MoTa$_{2}$Se$_{8}$ in #65 was studied in GGA-PBE, where its E$_{f}$ equals -0.23 eV/atom.